Calculated properties

Within rev-vdW-DF2, the point defect Se_{I} in demicheleite-(I) (BiSI) (1 out of 8) is found to have a net spin moment of the cell of 0.998 μB and a largest spin moment on one atom of 0.400 μB.
The point defect Se_{Br} in CsCl-type CsBr (1 out of 16) was studied in PBE+D3(BJ), where its net spin moment of the cell equals 1 μB and its largest spin moment on one atom equals 0.779 μB.
Within PBE, the neutral point defect v_{Al} (next to 3 As and 1 P) in In2Al2P3As (space group R3m, #160) (32 atoms/cell) (remark: doubtful) is found to have a net spin moment of the cell of 1.002 μB.
Within r²SCAN, the point defect Cl_{S} (site 1 of 4) in Cd5S4Se (space group Cm, #8) (1 out of 12) (remark: doubtful: the moment doesn't fit the electron count, so bands are partly filled on this k-mesh) is found to have a net spin moment of the cell of 0.749 μB and a largest spin moment on one atom of 0.034 μB.
A neutral Li-on-Nb antisite in KLi4NbO5 (space group P-1) (44-atom cell) was studied in AM05, where its net spin moment of the cell equals 3.999 μB and its largest spin moment on one atom equals 0.697 μB.
The neutral point defect v_{Ti} (site 2 of 2) in HfNbTi2O8 (space group Cmm2, #35) (24 atoms/cell) was studied in vdW-DF-C09, where its net spin moment of the cell equals 0.003 μB and its largest spin moment on one atom equals 0.001 μB.
The point defect Bi_{Ni} in Ni2SiO4 spinel (1 out of 8) was studied in WC, where its net spin moment of the cell equals 13 μB and its largest spin moment on one atom equals 1.559 μB.
An atomically thin sheet of BC8 (dopants on nearby sites) was studied in HSE06 (remark: doubtful), where its net spin moment of the cell equals 0.500 μB and its largest spin moment on one atom equals 0.026 μB.
Within HSE06@PBE, the neutral point defect H_{i} in W3MoO12 (space group Pmm2, #25) (32 atoms/cell) is found to have a net spin moment of the cell of 1 μB and a largest spin moment on one atom of 0.258 μB.
The neutral point defect Sb_{i} in In4AlAs4Sb (space group Cm, #8) (30 atoms/cell) was studied in PBEsol (remark: doubtful), where its net spin moment of the cell equals 0.072 μB and its largest spin moment on one atom equals 0.009 μB.
Within PBE+D3(BJ), the point defect P_{Se} in In4TeSeS2 (space group P3m1, #156) (-1.5% biaxial strain in the (0001) plane (indexed on the ordered cell), 1 in 4) (remark: doubtful: the moment doesn't fit the electron count, so bands are partly filled on this k-mesh) is found to have a net spin moment of the cell of 0.738 μB and a largest spin moment on one atom of 0.066 μB.
Within PBEsol, the neutral point defect v_{Cs} in CsTiF3 (space group Pm-3m, #221) (40 atoms/cell) is found to have a net spin moment of the cell of 15 μB and a largest spin moment on one atom of 1.573 μB.